Calculations on an isolated pair of neutral Cr and Br atoms (lowest electronic state found, relative to the separate atoms) with scalar-relativistic MP2 (remark: not checked against measurements) yield an interaction energy (1.6 Å apart) of 5.774 eV, an interaction energy (1.8 Å apart) of -0.070 eV and an interaction energy (2 Å apart) of -2.293 eV.
Calculations on 3-hexyne adsorbed on clean (111) surface of platinum (cell footprint 1.07 nm²) with optB88-vdW//r²SCAN+rVV10 (remark: not checked against measurements; its electronic state is in doubt) yield a molecular adsorption energy (negative if bound) of -2.79 eV.
Calculations on the 18 In atoms in amorphous oxide with a metal composition of In:Ga:Zn = 1:1:2 (quenched sample no. 6, free of defects) with DFT-r2SCAN (remark: not checked against measurements; a learned potential made the glass) yield a mean initial-state In 1s binding-energy shift (of the 8 bonded to 5 O, relative to the mean of all) of 0.08 eV and a mean initial-state In 1s binding-energy shift (of the 10 bonded to 6 O, relative to the mean of all) of -0.07 eV.
Calculations on the reaction Ru(CH3)Cp(CO)2(g) + 14 H2O(g) → Ru(s) + 8 CO2(g) + 18 H2(g) with r²SCAN+rVV10//rev-vdW-DF2 (remark: this method missed its lab check, putting depositions too far uphill) yield an electronic reaction energy of 6.80 eV, a reaction free energy with each gas at 1 bar (200 °C) of -1.71 eV, a reaction free energy with each gas at 1 bar (300 °C) of -2.83 eV and a reaction free energy with each gas at 1 bar (400 °C) of -4.00 eV.
With ωB97M-V/SMD//B3LYP-D4 with no outer waters and a literature proton hydration energy, we obtain for the aqueous equilibrium [Sn(OH)(H2O)3]⁺ ⇌ [Sn(OH)2(H2O)] + H2O + H⁺ (remark: this method missed its lab check; the method's mean absolute error on like measurements is 4.1 log units) a pKa at 25 °C of 1.3 and a standard Gibbs energy of reaction at 25 °C of 7.6 kJ/mol.
Calculations on the gas-phase reaction e + TaF4(NH2) → NH2⁺ + TaF4 + 2e with r²SCAN-D4//ωB97X-D3(BJ) (remark: not checked against measurements) yield a thermochemical threshold energy at 0 K of 15.21 eV.
With DD-r²SCAN, we obtain for a substitutional manganese impurity at the zinc site (Mn(Zn)) in zincite (zinc oxide) (minimum-energy configuration at every charge state) (remark: not checked against measurements) a relaxation volume (charge +2, Fermi level at the valence band top) of 5.3 Å³, a relaxation volume (charge +2, Fermi level at the conduction band bottom) of 10.2 Å³, a slope of the formation energy with tensile biaxial strain in the (001) plane (charge +2, Fermi level at the valence band top) of -114 meV/%, a slope of the formation energy with tensile strain under uniaxial stress along [100] (charge +2, Fermi level at the valence band top, minimum over orientations) of -60 meV/% and a slope of the formation energy with tensile strain under uniaxial stress along [100] (charge +2, Fermi level at the valence band top, maximum over orientations) of -17 meV/%.
Calculations on the reaction [Zn(C6H4O2)(H2O)4] + C6H4O2²⁻ ⇌ [Zn(C6H4O2)2]²⁻ + 4 H2O in aqueous solution (ligand, in any protonation state: catecholate) with ωB97M-V/SMD//B3LYP-D4 with no outer waters (remark: this method missed its lab check; the method's mean absolute error on like measurements is 8.1 log units) yield a log10 of the binding constant at 25 °C of 23.3 and a standard Gibbs energy of reaction at 25 °C of -133.0 kJ/mol.